Computed values

crystal  space group  case  experimental value  functional  remark  ionization potential [eV]
monoclinic Bi$_2$Sb$_2$Se$_3$Te$_3$(010)  No. 8  film 6.3 angstroms in thickness  -  LDA  -  4.96
ZrNCl  R-3m  sheet, 3 layers  -  LDA  -  6.80
Ga6SeS5  -  sheet  -  PBE  doubtful  6.24
wurtzite magnesium oxide(11-20)  No. 186  film 13.2 angstroms in thickness  MgO (Fm-3m): ionisation energy = 6.7 eV (MIES)  PBEsol  -  5.70